r²SCAN predicts that Y substituting for Zr in monoclinic zirconia in P21/c (charge -1) (remark: such values missed their lab check, which had only other elements) has a defect-induced change in the 3d binding energy of one zirconium atom 3.4 Å from the center of the defect (initial-state model, relative to the perfect crystal) of -0.26 eV, an initial-state Zr 3d core-level binding energy shift relative to the pristine crystal, averaged over 2 atoms at 3.5 Å from the defect center (lower value of 2 inequivalent site types at that distance) of -0.25 eV, an initial-state ΔEB(Zr 3d) w.r.t. perfect crystal (avg. of 3 atoms at r = 3.5 Å from defect center, higher-valued of 2 site types at this r) of -0.17 eV, a defect-induced change in the 3d binding energy of one zirconium atom 3.6 Å from the center of the defect (initial-state model, relative to the perfect crystal) of -0.18 eV, a defect-induced change in the 3d binding energy of one zirconium atom 3.9 Å from the center of the defect (initial-state model, relative to the perfect crystal) of -0.28 eV and a defect-induced change in the 3d binding energy of one zirconium atom 4.0 Å from the center of the defect (initial-state model, relative to the perfect crystal) of -0.28 eV.
r²SCAN predicts that the vacancy-N pair (V_{O}–N_{O}) in HZO in Pc (polar orthorhombic phase, Hf and Zr in alternate (001) planes, charge +3, on the O site with 2 Hf at 2.04 to 2.14 Å and 1 Zr at 2.17 Å and the O site with 2 Zr at 2.03 to 2.16 Å and 1 Hf at 2.13 Å) (remark: such values missed their lab check, which had only other elements) has a defect-induced change in the 3d binding energy of one zirconium atom 2.4 Å from the center of the defect (initial-state model, relative to the perfect crystal) of 0.44 eV, a defect-induced change in the 3d binding energy of one zirconium atom 3.6 Å from the center of the defect (initial-state model, relative to the perfect crystal) of 0.46 eV and a defect-induced change in the 3d binding energy of one zirconium atom 3.8 Å from the center of the defect (initial-state model, relative to the perfect crystal) of 0.38 eV.